MgZnO<sub>2</sub> (Cm, #8), Cm order with 44% unlike pairs by DFT-LDA (remark: doubtful: it includes the strain energy of another functional's geometry) -> energy relative to the Cm ordering with 56% unlike pairs 1.660 meV/atom
TaWCN (Cm, #8), +3% uniaxial strain along [010] by DFT (PBEsol) -> maximum distance from W to its first-shell neighbors 2.241 angstrom, average strain perpendicular to the loading direction -0.658 %
HgZnS<sub>2</sub> (R3m, #160) by DFT (PBE) -> atomic volume 23.5 Å³ per atom
InGaSb<sub>2</sub> (P3m1, #156), -2% biaxial strain in the (0001) plane by PW91 -> atomic volume 31.9 Å³ per atom
Cd<sub>2</sub>SbCl (R3m, #160) by PBE+D3(BJ) (remark: doubtful) -> c-axis length 20.40 angstrom
B2 MnPd (Pm-3m), -1% uniaxial strain along [001] by PET-OMat-S (machine-learned potential) -> energy difference ΔE with respect to the unstrained lattice -0.099 meV/atom, stress along the uniaxial loading direction (positive for tension) 0.126 GPa
cubic WCdSr2O6, pressure: 2 GPa by GLLB-SC -> calculated direct band gap 5.159 eV
cubic BaZrO3 (Pm-3m) by DFT (PBEsol) (remark: doubtful) -> total (electronic + ionic) dielectric constant 58.3 [experiment: static permittivity 43 (ceramic, at 1 MHz)]
CuZn<sub>2</sub>AlSe<sub>4</sub> (I-42m, #121) by DFT (PBE) -> wavenumber of the lowest-lying optical phonon at the Brillouin zone centre (negative if imaginary) 63.10 cm-1
In<sub>3</sub>GaAs<sub>3</sub>Bi (Amm2, #38) by r2SCAN+D3(BJ)-ATM -> wavenumber of the lowest-lying optical phonon at the Brillouin zone centre (negative if imaginary) 18.87 cm-1
Al<sub>4</sub>As<sub>3</sub>P (P-43m, #215) by DFT (PBE) -> elastic constant C<sub>44</sub> 53.06 GPa, Poisson's ratio (Hill) 0.256, empirically estimated Vickers hardness 6.244 GPa, aggregate compressional wave velocity V<sub>P</sub> 6.184 km s⁻¹, isotropic aggregate V<sub>S</sub> 3.541 km s⁻¹, Debye temperature (elastic) 412.5 K
MgZn<sub>3</sub>SeTe<sub>3</sub> (P3m1, #156), at 3 GPa by r2SCAN meta-GGA -> m<sub>e</sub>* 0.15 m_e
PbMgSSe (P3m1) by PBE+D3(BJ) -> hole conductivity effective mass (directional harmonic mean) 0.314 m_e
Cd<sub>5</sub>Zn<sub>3</sub>S<sub>7</sub>Se (R3m, #160) by LAK -> m<sub>e</sub>* 0.18 m_e
BiPbP<sub>12</sub> (P-1, #2) by PBE+D3(BJ) -> density of electronic states g(E) within roughly 0.4 eV on either side of the Fermi level 0.367 states/eV per atom
TaNb2Ru9 (P-3m1), -0.8% biaxial strain in the (10-10) plane by PET-OMat-S (machine-learned potential) -> energy difference ΔE with respect to the unstrained lattice 2.679 meV/atom, average in-plane normal stress (+ tensile, − compressive) -3.694 GPa
SrCaSn<sub>2</sub>O<sub>6</sub> (I-42m, #121) by DFT (PBE) -> m<sub>e</sub>* 0.29 m_e
ZrTi<sub>3</sub>Si<sub>4</sub> (Cmc2<sub>1</sub>, #36) by RPBE -> density of electronic states g(E) within roughly 0.4 eV on either side of the Fermi level 0.396 states/eV per atom
BiAlPAs (P3m1), on the lattice of InAlPAs by MACE-MPA-0 (machine-learned potential) -> wavenumber of the lowest-lying optical phonon at the Brillouin zone centre (negative if imaginary) -44.47 cm-1
BaAl4 (I4/mmm), -0.75% uniaxial strain along [001] by r2SCAN meta-GGA -> density of electronic states g(E) within roughly 0.2 eV on either side of the Fermi level 0.262 states/eV per atom, energy difference ΔE with respect to the unstrained lattice 0.452 meV/atom, stress along the uniaxial loading direction (positive for tension) -0.730 GPa
gray selenium (Se), -2.4% biaxial strain in the (0001) plane by PBE+D3(BJ) -> wavenumber of the lowest-lying optical phonon at the Brillouin zone centre (negative if imaginary) 130.9 cm-1
BaW6O18 (P6mm) by DFT (PBEsol) -> a-axis length 7.416 angstrom, c-axis length 7.622 angstrom, density 6.991 g cm⁻³, mean nearest-neighbour distance 1.943 angstrom, minimum distance from O to its nearest neighbors 1.881 angstrom, maximum distance from O to its first-shell neighbors 1.929 angstrom
IrPtPd<sub>2</sub>Si<sub>4</sub> (Pm, #6) by PET-OMat-S (machine-learned potential) -> wavenumber of the lowest-lying optical phonon at the Brillouin zone centre (negative if imaginary) 63.66 cm-1
BAlP<sub>2</sub> (P-4m2, #115) by DFT (PBEsol) -> elastic constant C<sub>33</sub> 238.0 GPa, elastic constant C<sub>44</sub> 87.59 GPa